{"compound": "CoAu2Cu3Sn6", "space_group": "P3m1", "system": "Ni substituting for Cu (next to 1 Co, 1 Cu and 6 Sn), 1 in 9", "method": "GGA-PBEsol", "density of states within about 0.4 eV of the Fermi level [states/eV per atom]": 0.441}
{"compound": "SrBiSe2F", "system": "germanium-for-bismuth substitution (GeBi) in a sheet, 1/4 substitution", "method": "GGA-PBEsol", "remark": "doubtful", "net spin moment of the cell [μB]": 0.110, "largest spin moment on one atom [μB]": 0.021}
{"compound": "CsKO8Cl2", "space_group": "R-3m", "method": "r²SCAN", "shear modulus (Hill average) [GPa]": 6.52, "Young's modulus (Hill average) [GPa]": 17.40, "elastic constant C11 [GPa]": 26.22, "elastic constant C12 [GPa]": 13.06, "elastic constant C13 [GPa]": 15.23, "elastic constant C33 [GPa]": 19.17}
{"compound": "TiPt2S2Se4", "space_group": "P-3m1", "system": "neutral missing selenium atom (VSe) (site 2 of 2), 36-atom host supercell, chemical potentials taken from the elemental phases", "method": "optB88-vdW", "remark": "doubtful: it includes the strain energy of another functional's geometry", "defect formation energy [eV]": 1.5}
{"compound": "K2NaNbSe4", "space_group": "I-42m", "system": "(1 0 0) surface, thickness t = 15.9 Å", "method": "r²SCAN", "remark": "doubtful: the cells may differ in a second way, such as a distortion that only some of them made, so their differences needn't come from the stated change", "electron affinity [eV]": 4.0}
{"compound": "IrGe4", "space_group": "P3_121", "system": "rhenium-for-iridium substitution (ReIr), 1/6 substitution", "method": "HISS", "density of states within about 0.4 eV of the Fermi level [states/eV per atom]": 0.221}
{"compound": "Hf4Ir3Cu", "space_group": "I4/mmm", "system": "zirconium-for-hafnium substitution (ZrHf), 5% Zr doping", "method": "r²SCAN", "density of states within about 0.4 eV of the Fermi level [states/eV per atom]": 0.552}
{"compound": "Sr2CuO3 (distrontium copper trioxide)", "space_group": "Immm", "system": "bismuth-for-strontium substitution (BiSr), 1/10 substitution", "method": "rev-vdW-DF2", "remark": "doubtful: it includes the strain energy of another functional's geometry", "substitution energy [eV]": 4.3}
{"compound": "Ti2W4CN5", "space_group": "P3m1", "system": "neutral missing titanium atom (VTi) (next to 6 N), 48-atom host supercell, chemical potentials taken from the elemental phases", "method": "r2SCAN+SOC", "remark": "doubtful: it includes the strain energy of another functional's geometry", "defect formation energy [eV]": 3.0}
{"compound": "Sc2RhIn8", "space_group": "P4/mmm", "system": "neutral missing indium atom (VIn) (site 2 of 3), simulation box of 33 atoms", "method": "HSE", "density of states within about 0.4 eV of the Fermi level [states/eV per atom]": 0.340}
{"compound": "TiNb3C3", "space_group": "R3m", "system": "neutral N interstitial, 28-atom cell, from the pure elements", "method": "GGA-PBEsol", "defect formation energy [eV]": -3.2}
{"compound": "KSc2F7", "space_group": "Cmmm", "system": "Ti substituting for Sc, 25% Ti", "method": "GGA-PBEsol", "net spin moment of the cell [μB]": 1, "largest spin moment on one atom [μB]": 0.791}
{"compound": "Cu2ZnSiS2Te2", "space_group": "Fmm2", "system": "arsenic-for-sulfur substitution (AsS), 1/8 substitution", "method": "r²SCAN", "lattice constant a [Å]": 7.736, "lattice constant b [Å]": 8.082, "lattice constant c [Å]": 11.34, "mean distance from the doped site to its 4 nearest neighbours [Å]": 2.345, "change in volume per atom [%]": 0.609}
{"compound": "CsYMnBr6", "space_group": "P312", "system": "(11-20) surface, thickness t = 3.5 Å", "method": "HISS", "ionization potential [eV]": 7.3}
{"compound": "inverse Heusler Fe2CoSi", "space_group": "F-43m", "system": "(110) surface, 5.9 Å film", "method": "GGA-PBEsol", "work function [eV]": 4.9}
{"compound": "Sc4InSe6", "space_group": "P21/m", "method": "BEEF-vdW", "density of states within about 0.4 eV of the Fermi level [states/eV per atom]": 0.332}
{"compound": "In2Ga3AlN6", "space_group": "R3", "system": "oxygen-for-nitrogen substitution (ON) (site 4 of 4), 1/12 substitution", "method": "TM", "remark": "doubtful: it includes the strain energy of another functional's geometry", "substitution energy [eV]": -1.4}
{"compound": "InAlSb2", "space_group": "R3m", "system": "(11-20) surface, thickness t = 9.0 Å", "method": "r²SCAN", "surface energy [J/m²]": 0.5}
{"compound": "PdAs2O6 (palladium(II) metaarsenate)", "space_group": "P-31m", "system": "(11-20) surface, thickness t = 7.4 Å", "method": "r²SCAN", "mean distance to the nearest neighbour [Å]": 1.816, "distance between the film's outermost nuclei [Å]": 6.601, "shortest distance between two atoms [Å]": 1.702}
{"compound": "Nb5Ir4Pd", "space_group": "P4/mmm", "system": "(1 0 1) surface, thickness t = 11.2 Å", "method": "r²SCAN", "surface energy [J/m²]": 2.7}
{"compound": "K2NiF4-type C2S", "method": "r²SCAN", "calculated smallest direct gap [eV]": 5.714}
{"compound": "Sr3CaFe4O12", "space_group": "Amm2", "system": "neutral missing oxygen atom (VO) (site 5 of 5), simulation box of 40 atoms", "method": "PBEsol+DMFT", "largest lasting moment of a d shell in the paramagnet [μB]": 3.967, "largest instantaneous moment of a d shell [μB]": 4.094}
{"compound": "RhCo2Ni", "space_group": "I4/mmm", "system": "(100) surface, 7.1 Å film", "method": "vdW-DF2", "net moment [μB per atom]": 1.3}
{"compound": "Sr3LaFe4O12", "space_group": "Im-3m", "system": "neutral nitrogen at an interstitial site (N_i), simulation box of 40 atoms", "method": "r²SCAN", "largest shift of a host atom [Å]": 0.359}
{"compound": "SrPdIn4", "space_group": "P2_1/m", "system": "calcium-for-strontium substitution (CaSr), 1/4 substitution", "method": "GGA-PBEsol", "substitution energy [eV]": 0.1}
{"compound": "CdCN2 (cadmium carbodiimide)", "space_group": "R-3m", "system": "(11-20) surface, thickness t = 5.3 Å", "method": "DFT-LDA", "remark": "doubtful: it includes the strain energy of another functional's geometry", "surface energy [J/m²]": 0.6}
{"compound": "delafossite CuAlO2", "space_group": "R-3m", "system": "(11-20) surface, 8.5 Å film", "method": "r2SCAN+D3(BJ)", "electron affinity [eV]": 2.7}
{"compound": "NbW2S5Te", "space_group": "Cm", "method": "rVV10", "bulk modulus [GPa]": 52}
{"compound": "Sr2BiF2", "space_group": "I4/mmm", "system": "neutral missing bismuth atom (VBi), simulation box of 25 atoms", "method": "OFR2", "density of states within about 0.4 eV of the Fermi level [states/eV per atom]": 0.215}
{"compound": "Pd2NiTe4", "space_group": "C2/m", "system": "In substituting for Pd, 1 in 8", "method": "r²SCAN", "substitution energy [eV]": 0.6}
{"compound": "TiNiP", "space_group": "Pnma", "system": "platinum-for-nickel substitution (PtNi), 1/8 substitution", "method": "r²SCAN", "density of states within about 0.4 eV of the Fermi level [states/eV per atom]": 0.628}
{"compound": "Hf3ZrSe12", "space_group": "Cm", "method": "r2SCAN+rVV10", "energy of formation [eV per atom]": -1.2}